At the HSE12 level, BaPtAs in P-6m2 shows a DOS within ~0.4 eV of EF of 0.465 states/eV per atom and a highest zone-center phonon frequency of the computed cell of 207.9 1/cm.
According to PBE0, B3As2Sb in I-4m2 (at 5 GPa) has a computed bandgap energy of 2.2 eV.
According to PBEsol, monoclinic AgBa2CuO3 in #8 has a transverse sound velocity vt of the polycrystalline aggregate of 1.769 km s⁻¹ and a Debye temperature from elastic constants of 213.5 K.
At the HSE06 level, monoclinic Ag2O2Pb in #15 (+1.2% (010) biaxial strain) shows a computed lowest direct band-gap energy E_dir of 2.661 eV.
At the r²SCAN+D4 level, Bi4AsPSe3S in Cm (remark: doubtful: it includes the strain energy of another functional's geometry) shows an energy of mixing ΔE_mix (reference states: Bi4As2Se3S and Bi4P2Se3S, both in space group Cm) of 4.144 meV atom⁻¹.
At the PBEsol level, monoclinic Mg4N6NbTa in #5 shows a B0 of 192 GPa.
According to r2SCAN, monoclinic ordered TaSi0.5Ge1.5 in #8 has an average nearest-neighbor distance at the 10-coordinate Ta site of 2.756 Å.
At the rVV10 level, triclinic SeSi in #2 shows a unit-cell edge length a of 4.009 Å, a b-axis lattice constant of 4.746 Å, a cell parameter along the c axis of 6.582 Å, a density ρ of 3.372 g/cm^3, a ⟨dNN⟩ of 2.343 Å and an avg. distance from Si to its 4 NNs of 2.366 Å.